Li3Al2Nb3O12 (R3) by DFT-r2SCAN → density 4.56 g/cm³, energy above competing phases 46 meV/atom, cohesive energy 6.15 eV/atom